Task: estimate the LDA result for orthorhombic Al3As2Sb in No. 44 (uniaxial strain ε = +1.6% along [100]) (remark: without LO-TO splitting).
Answer: highest-frequency Γ mode without LO–TO splitting 357 cm⁻¹

Q: What does PBE give for monoclinic SnGeSiN4 in No. 6 (biaxial ε_∥ = +4.5%, (100) plane)?
A: The CBM effective mass is 0.22 m0.

Q: What does PBE+D3(BJ) give for Ga2SeS in P-6m2?
A: The nearest-neighbor distance averaged over all atoms is 2.406 angstrom, the a-axis length is 3.680 angstrom, the c-axis length is 15.67 angstrom and the mean bond length between the Ga site and its 4 nearest neighbours is 2.418 angstrom.

Task: estimate the PBE result for tetragonal MoPbBa2O6 in No. 123.
Answer: net magnetic moment μ 0.05 Bohr magnetons per atom